When AlBP$_{2}$ (P-4m2) is calculated with PBEsol (remark: doubtful: the cell and its end members may not have kept one structure), the mixing enthalpy with respect to F-43m AlP and F-43m BP is 258.3 meV/atom.